{"compound": "ordered ZnS0.5Se0.5", "space_group": "P6_3mc, hexagonal", "method": "DFT (PBEsol)", "remark": "without LO-TO splitting", "highest Γ-point phonon frequency [cm-1]": 330}
{"compound": "CuGa3As2Se2", "space_group": "P-4m2, tetragonal", "method": "hybrid DFT (HSE06)", "remark": "without LO-TO splitting", "highest Γ-point phonon frequency [cm-1]": 282}
{"compound": "AuGeP", "space_group": "R3m, rhombohedral", "method": "DFT (PBEsol)", "V/N [Å^3/atom]": 21}
{"compound": "AlPS3Se", "space_group": "P1, triclinic", "method": "r2SCAN+rVV10", "formation energy per atom [eV atom⁻¹]": -0.7}
{"compound": "LaAuGa2", "space_group": "R-3m, rhombohedral", "system": "biaxially strained by -3% in the (0001) plane", "method": "MS-PBEl", "V/N [Å^3/atom]": 21}
{"compound": "InGaPSb", "space_group": "R3m", "method": "DFT (r2SCAN)", "average DOS within approximately ±0.2 eV of the Fermi level [states/eV per atom]": 0.100}
{"compound": "InGa3Te3S", "space_group": "P3m1", "method": "MACE-MPA-0+D3(BJ) (machine-learned potential)", "minimum optical phonon frequency ω_min at the Γ point (imaginary modes negative) [cm-1]": 21.90}
{"compound": "LaCuSeTe", "space_group": "R-3m", "method": "DFT (r2SCAN)", "conduction-band effective mass [m_0]": 0.27}
{"compound": "KGeP", "space_group": "R3m, rhombohedral", "method": "r2SCAN+rVV10", "conduction-band effective mass [m_0]": 0.32}
{"compound": "Cu2GaBS4", "space_group": "I-4, tetragonal", "method": "LC-ωPBE", "V/N [Å^3/atom]": 16}
{"compound": "Ir4Mg3In5", "space_group": "P-43m, cubic", "method": "DFT (r2SCAN)", "average DOS within approximately ±0.4 eV of the Fermi level [states/eV per atom]": 0.380}
{"compound": "Ca6Ni2PdIn3", "space_group": "Cmmm, orthorhombic", "method": "DFT (r2SCAN)", "calculated band gap [eV]": 0.0}
{"compound": "Cd2Sn3O8", "space_group": "C2/m", "system": "at 4.5 GPa", "method": "DFT (PBEsol)", "static dielectric constant": 10}
{"compound": "LuHfSbO6", "space_group": "P312", "method": "r2SCAN+D3(BJ)", "V/N [Å^3/atom]": 13}
{"compound": "SrMn2As2", "space_group": "P-3m1, trigonal", "method": "PBEsol+SOC", "remark": "not the ground state", "net magnetic moment μ [μB per atom]": 0.9}
{"compound": "SrPb5Te6", "space_group": "C2/m, monoclinic", "method": "hybrid DFT (HSE06)", "V/N [Å^3/atom]": 35}